DFT results

We ran transition-state theory on optB88-vdW//r2SCAN+rVV10 on MoCl5 adsorbed on a full inhibitor layer of acetylacetone (enol) (bound by Hacac → C5H7O2* + H*; 2.6 per nm²), less one molecule per cell, on bare C54-TiSi2(001) (1.57 nm² cell, gas at 10 Pa) (remark: not checked against measurements; the slab has a lower form; with estimated vibrations) and found that its log10 θ_eq of the intact molecule at 400 °C, neglecting reactions is 0.0.
We ran r2SCAN+rVV10 on the etch step NF3(g) → 2 F (each on 3 Co) + NF (on 3 Co) (NF3 breaking its N-F bond) on Co (0001) surface, no adsorbates (0.84 nm^2 surface supercell) and found that its zero-point vibrational energy correction to the barrier from the adsorbed state is -0.04 eV, its zero-point energy correction to the transition-state energy, relative to the separated reactants is -0.04 eV, its ZPE correction to the adsorption energy before reaction is -0.01 eV and its ZPE correction to the reaction energy (separated reactants → product) is -0.02 eV.
When an Alᵢ center in cubic Dy₂O₃ (chemical potentials referenced to the elemental phases) is calculated with HSE06 hybrid DFT (remark: a lower state may be missing; the guest's 4f shell is frozen; not checked against measurements), the E_f(q = -1, E_F = E_VBM) is 9.77 eV.
When W(NtBu)2(NMe2)2 adsorbed on Si0.5Ge0.5(100)-(2×1), with one H on each dimer atom (molecularly adsorbed at 0.41 per nm²) is calculated with RPBE-D3//r2SCAN+rVV10 (remark: not checked against measurements; one random arrangement of the alloy), the adsorbate binding energy E_b (more negative = stronger binding) is -0.67 eV.
When an S atom (bonded to 3 Rh of the surface) of reacted COS (split into CO (on Rh) and S (on Rh)) on Rh(111) (clean surface) (adsorbed at an areal density of 1.01/nm²) is calculated with PBEsol ΔSCF on r2SCAN+rVV10 geometries (remark: its lab check passed, but had no case like this; other products may be lower), the S 2p3/2 core-level binding energy relative to E_F (calibrated against one experimental peak) is 161.76 eV.
When B at the symmetric [12̄10] tilt grain boundary with (101̄2) boundary plane in hcp Ru (most favorable segregation site, 1 solute per 0.69 nm²) is calculated with r2SCAN meta-GGA, the shortest B-Ru distance from the solute is 2.03 Å, the Bader charge on the B solute atom is -0.11 e and the Voronoi polyhedral volume of the B solute atom is 9.4 Å^3.
When the reaction [C2H3O2]* + HfI4 → I* + [C2H3O2]HfI3 at a full inhibitor layer of acetic acid (bound by AcOH + OH* → C2H3O2* + H2O; 3.4 per nm²) on amorphous SiO₂ surface with an OH density of 4.1 nm⁻² (at a gas pressure of 10 Pa, in a 1.45 nm² simulation cell) is calculated with transition-state theory on rev-vdW-DF2//r2SCAN+rVV10 (remark: not checked against measurements; one patch of a glass that a learned potential made; the slab has a lower form; with estimated vibrations), the log10[k(250 °C)/s⁻¹] for the adsorbed precursor state reacting is -4.6.
When the reaction Si-H* + Mo(C6H6)2 → Si-Mo(C6H6)(C6H6·H)* on dimerized Si(100)-(2×1) surface saturated with one H atom per dimer atom (simulation cell cross-section 1.18 nm²) is calculated with r2SCAN+rVV10, the H–C separation at the saddle point for the bond that forms is 1.16 Å, the Mo–Si separation at the saddle point for the bond that forms is 3.97 Å, the Si–H separation at the saddle point for the bond that breaks is 2.77 Å and the lower bound on the magnitude of the imaginary vibrational frequency at the transition state is 339 cm-1.
We ran RPBE on rescaled r2SCAN geometries on (111) cleavage of Al₃Sc (Pm3̄m, cubic) (L12 structure, cut between atomic planes 2.36 Å apart, with Al and Sc outermost on both sides) (remark: not checked against measurements) and found that its Griffith work of fracture after relaxation in a 1×1 in-plane cell (both fracture surfaces together) is 2.21 J/m², its unrelaxed cleavage energy (total for both faces) is 2.34 J/m² and its maximum traction under rigid separation (estimated at the r2SCAN peak-traction opening) is 16.3 GPa.
When a Ru_Ge center in alpha-quartz GeO₂ (P3₁21, trigonal) is calculated with r2SCAN meta-GGA (remark: the spin is unsure), the number of singly occupied orbitals in the +3 charge state is 1, the number of singly occupied orbitals in the +2 charge state is 2, the number of singly occupied orbitals in the +1 charge state is 1, the number of singly occupied orbitals in the -1 charge state is 1, the number of singly occupied orbitals in the -2 charge state is 2 and the m_loc(Ru), q = +3, PAW-sphere projection is 0.45 Bohr magnetons.
We ran PBEsol on r2SCAN geometries on shear displacement of 1/3[112̄0] across the (0001) slip plane in Ti₂AlC (P6₃/mmc, hexagonal) (d = 2.28 Å between the atomic planes on either side of the cut) (remark: not checked against measurements) and found that its γ_us (normal relaxation only) is 1445 mJ/m².
When an O atom (bonded to 2 Ga and 1 Zn; 3.87 Å from the defect) at interstitial H (charge +1; as a hydroxyl; nearest metals Zn at 2.4 Å, Zn at 2.5 Å, In at 2.7 Å, Ga at 2.7 Å and Zn at 2.8 Å) in amorphous InGaZnO4 (cooled at 3 K/ps) is calculated with LAK on r2SCAN geometries (remark: such values missed their lab check; a learned potential made the glass; includes a lasting rearrangement of the glass), the ¹⁷O quadrupole coupling constant (C_Q) is 3.58 MHz.
We ran PBEsol (partly with r2SCAN force constants) + T-matrix and Boltzmann transport on a Ru_Al center in sapphire (Al₂O₃) (charge state -1, free-carrier scattering neglected, defect concentration 1 × 10²⁰ cm⁻³, T = 300 K, RTA) (remark: the same calculation in r2SCAN missed its lab check on dopants that give free carriers; the defect's scattering is probably a little low) and found that its phonon frequency at 50% cumulative lattice thermal conductivity is 3.9 THz and its Λ_ph at 50% cumulative κ_ph is 43 nm.
When β-Ga₂O₃:Ta (C2/m, [Ta] = 6.3×10²⁰ cm⁻³, on 1.67% of Ga sites) (neutral impurity under periodic boundary conditions, site surrounded by 6 O, cell held at the undoped r2SCAN lattice, without spin-orbit coupling) is calculated with r2SCAN meta-GGA (remark: not checked against measurements), the ε_F − ε_c for rigid undoped-host bands at matched electron concentration is 0.838 eV and the Fermi-level density of states N(E_F) for the same number of electrons in rigid host bands is 1.4e+21 per eV per cm³.
When an O atom (bonded to 1 In, 1 Ga and 1 Zn; to 2 In, 1 Ga and 1 Zn without the defect; 2.46 Å from the defect) at an O vacancy holding one H (charge +1; as H on metal; the missing O was bonded to 1 In, 1 Ga and 1 Zn; nearest metals Ga at 1.7 Å, Zn at 2.1 Å, In at 2.1 Å, In at 3.6 Å and In at 3.8 Å) in a-InGaZnO (In:Ga:Zn = 2:1:1) is calculated with LAK on r2SCAN geometries (remark: such values missed their lab check; a learned potential made the glass), the ¹⁷O quadrupole coupling constant (C_Q) is 4.12 MHz.
When monolayer MoSe₂ on monolayer WSe₂ at 0° twist with AbA CaC stacking (stacking written bottom first, anions in caps, coherently strained layers, applied E_z = D/ε_0 with +z up the layer normal, fixed geometry) is calculated with DFT-LDA (remark: not checked against measurements), the relative stacking energy at 2 V/nm (AbA BcB at the same field set to zero) is 0.36 meV per unit cell.
We ran rev-vdW-DF2 on an adsorbed layer of SiCl on Si-terminated NiSi₂(111) (cell cross-section 1.15 nm^2) (remark: not checked against measurements; the surface itself rearranges; at best metastable in rev-vdW-DF2) and found that its adlayer energy of formation normalized per adsorbate, 11.3 adsorbates per nm², reference gases SiH₄, HCl and H₂ is -0.66 eV.
When a C_O center in ordered Hf₀.₅Zr₀.₅O₂ (Pc, monoclinic) (polar orthorhombic phase, Hf and Zr in alternate (001) planes, charge +1, spin 1/2, on the O site with 2 Hf and 2 Zr at a mean 2.19 Å, about C1 symmetry, nucleus: Zr with 7 O at 2.04 to 2.27 Å, 4.52 Å from the atom with the most spin) is calculated with r2SCAN on HSE06 geometries (remark: this charge is never the stable one; the isotropic part lacks core polarization; in a test radical the isotropic part was over 25% off the all-electron value), the Zr-91 spin-dipolar hyperfine constant A_dip (A∥ = A_iso + 2A_dip) is -1.10 MHz.
When thermal ALD of RuAl on Al-terminated RuAl(100) from Ru(tmm)(CO)3, then Al(CH3)3, then H2 (doses: 10 Pa for 2 s then 100 Pa for 10 s then 100 Pa for 10 s, with 5 s purges, tmm: trimethylenemethane) is calculated with a mean-field microkinetic model on RPBE//rev-vdW-DF2 (worse than guessing on published processes) (remark: this model missed its lab check; growth from the precursor alone may be false; the model has no sink for the precursor's carbon, so any that stays limits growth; no growth of RuAl, with solid C favoured; that may be false, as this functional puts deposition too far uphill; not yet steady), the net growth per cycle (GPC) of Al at 300 °C is 0.038 atoms/nm² and the net growth per cycle (GPC) of Ru at 300 °C is 0.00 atoms/nm².
When a v_Ca center in CaSi₂ (R3̄m, rhombohedral) is calculated with RPBE + dilute-defect thermodynamics (remark: the same calculation in r2SCAN missed its lab check on diffusion in compounds), the effective formation energy at 300 °C in the stoichiometric crystal is 0.81 eV, the apparent activation energy of defect formation at 300 °C for a 0.2 at.% Ca excess is 2.44 eV and the apparent activation energy of defect formation at 300 °C for a 0.2 at.% Si excess is 0.00 eV.
We ran DFT-LDA on monoclinic (P21/c) HfO₂ with La on 12.5% and Ce on 6.25% of cation sites and compensating vacancies on 3.12% of O sites (zero external stress, random alloy modelled by one Hf₂₆La₄Ce₂O₆₂ SQS) (remark: not checked against measurements; the polar phase is strongly distorted) and found that its E − E_Pca2_1 is 42.9 meV per formula unit.
When a nearest-neighbor P_Si–Hᵢ pair in β-Si₃N₄ (P6₃/m, hexagonal) (spin-polarized, total moment 1 μB at charge state -1 and 0 μB at charge state -2) is calculated with r2SCAN + one-dimensional multiphonon theory with HSE06 coupling (remark: it has rearranged away from the named sites; one charge is never the lowest (negative U); such values missed their lab check badly, and real capture can be far faster), the electron-capture cross section of the -1 charge state at 300 K, direct multiphonon process is 3.7e-18 cm².
We ran r2SCAN ΔSCF on HSE06 geometries on an Al atom (bonded to 4 O at 1.80 to 1.89 Å; 5.8 Å into the amorphous Al2O3 from the interface) in a stack of Si(001)–Al₂O₃ interface (remark: atoms' shifts narrowly missed their lab check; one small model of the interface; the frozen core made Al's shifts 12% off in test molecules) and found that its Al 2p core-electron binding energy shift (ΔCEBE), with the a-Al₂O₃ interior average set to zero is 0.67 eV.
When an O atom (bonded to C) of intact adsorbed CO on surface-hydroxylated m-HfO₂(1̄11) (2.3 OH_t and 2.3 OH_br per nm²) (adsorbed at an areal density of 0.76/nm²) is calculated with r2SCAN on r2SCAN+rVV10 geometries (remark: less sure, as electrons probably drifted into a level that the hole pulls down), the final-state partial charge on O from Bader analysis, including the charge of the core hole is -0.65 e and the Bader electrons gained by the adsorbate upon core-hole creation (overestimates the charge transfer) is 0.49.